Calculated properties

Within r2SCAN on HSE06 geometries, the titanium–hafnium complex (Ti_Al–Hf_Al) in wurtzite aluminum nitride (charge -1, spin 3/2, about C1 symmetry, nucleus: Al with 4 N at 1.80 to 1.91 Å, 3.2 Å from the atom with the most spin) (remark: the ground state is unsure; the isotropic part lacks core polarization) is found to have an isotropic ²⁷Al hyperfine coupling a of 17.9 MHz and an axial ²⁷Al hyperfine coupling b (A∥ = a + 2b) of 1.06 MHz.